[SevenNet-l3i5 (machine-learned potential)] In2AsSb [P4mm], started as Pmm2: E − E(P4mm) = 0.00 meV per atom